Computed values

the gas-phase dissociative electron attachment e⁻ + BMe2(tBu) → BMe2⁻ + tBu was studied in CCSD(T)//ωB97X-D3(BJ) (remark: not checked against measurements), where its thermochemical threshold energy at 0 K equals 3.87 eV.

the gas-phase dissociative ionization e⁻ + NbCl4(OiPr) → NbCl4⁺ + OiPr + 2 e⁻ was studied in r2SCAN-D4//ωB97X-D3(BJ) (remark: not checked against measurements), where its thermochemical threshold energy at 0 K equals 11.02 eV.

the gas-phase dissociative ionization e⁻ + SiCl3(iPr-amd) → SiCl2(iPr-amd) + Cl⁺ + 2 e⁻ (iPr-amd: N,N'-diisopropylacetamidinato) was studied in ωB97M-V//ωB97X-D3(BJ) (remark: not checked against measurements), where its thermochemical threshold energy at 0 K equals 17.59 eV.

Within ωB97M-V//ωB97X-D3(BJ), the gas-phase dissociative electron attachment e⁻ + ZrCl3(dmae) → ZrCl3 + dmae⁻ (dmae: 2-dimethylaminoethoxo) (remark: not checked against measurements) is found to have a thermochemical threshold energy at 0 K of 3.86 eV.

Within PBE0-D3(BJ)//ωB97X-D3(BJ), the gas-phase dissociative electron attachment e⁻ + PMe2(NiPr2) → PMe(NiPr2) + CH3⁻ (remark: not checked against measurements) is found to have a thermochemical threshold energy at 0 K of 2.99 eV.

the gas-phase dissociative ionization e⁻ + Hf(SiCl3)(NMe2)3 → Hf(SiCl3)(NMe2)2 + NMe2⁺ (rearranged) + 2 e⁻ was studied in ωB97M-V//ωB97X-D3(BJ) (remark: not checked against measurements), where its thermochemical threshold energy at 0 K equals 10.29 eV.

the reaction YCl3(thf)(g) + e⁻ → YCl3⁻(g) + THF(g) (thf: tetrahydrofuran) was studied in PBE0-D3(BJ)//ωB97X-D3(BJ) (remark: not checked against measurements), where its thermochemical threshold energy at 0 K equals 0.00 eV.

the gas-phase dissociative ionization e⁻ + tmeda → (CH3)2NCH2CH2 + NMe2⁺ (rearranged) + 2 e⁻ (parent molecule: tetramethylethylenediamine) was studied in B2GP-PLYP-D3(BJ)//ωB97X-D3(BJ) (remark: this method's mean absolute error is over its lab check's limit), where its thermochemical threshold energy at 0 K equals 8.92 eV.

Within B2GP-PLYP-D3(BJ)//ωB97X-D3(BJ), the gas-phase dissociative ionization e⁻ + NbCl5(NCMe) → NbCl5 + MeCN⁺ + 2 e⁻ (NCMe: acetonitrile) (remark: not checked against measurements) is found to have a thermochemical threshold energy at 0 K of 12.88 eV.

Within PBE0-D3(BJ)//ωB97X-D3(BJ), the gas-phase dissociative electron attachment e⁻ + La(OEt)3 → La(OEt)2⁻ + OEt (remark: not checked against measurements; a structure keeps a stray imaginary mode) is found to have a thermochemical threshold energy at 0 K of 3.81 eV.

Within PBE0-D3(BJ)//ωB97X-D3(BJ), the gas-phase dissociative ionization e⁻ + Mo(CO)5(thf) → Mo(CO)5⁺ + THF + 2 e⁻ (thf: tetrahydrofuran) (remark: not checked against measurements) is found to have a thermochemical threshold energy at 0 K of 9.38 eV.

the gas-phase dissociative ionization e⁻ + TeH(NEt2) → TeH + NEt2⁺ (rearranged) + 2 e⁻ was studied in ωB97M-V//ωB97X-D3(BJ) (remark: not checked against measurements), where its thermochemical threshold energy at 0 K equals 6.67 eV.

the gas-phase dissociative ionization e⁻ + Co(EtCp)F → CoF⁺ + EtCp + 2 e⁻ was studied in B2GP-PLYP-D3(BJ)//ωB97X-D3(BJ) (remark: not checked against measurements), where its thermochemical threshold energy at 0 K equals 12.16 eV.

Within ωB97M-V//ωB97X-D3(BJ), the gas-phase dissociative electron attachment e⁻ + AsMe2(NHtBu) → AsMe2⁻ + NHtBu (remark: not checked against measurements) is found to have a thermochemical threshold energy at 0 K of 2.08 eV.

Within PBE0-D3(BJ)//ωB97X-D3(BJ), the gas-phase dissociative electron attachment e⁻ + MnCp(CO)(NH3) → Mn(CO)(NH3)⁻ + Cp (remark: not checked against measurements; a ground state's spin is unsure) is found to have a thermochemical threshold energy at 0 K of 2.93 eV.

Within PBE0-D3(BJ)//ωB97X-D3(BJ), the gas-phase dissociative ionization e⁻ + Co(vtms)(CO)(NO) → Co(CO)(NO) + SiMe3(vinyl)⁺ + 2 e⁻ (vtms: vinyltrimethylsilane) (remark: not checked against measurements) is found to have a thermochemical threshold energy at 0 K of 10.49 eV.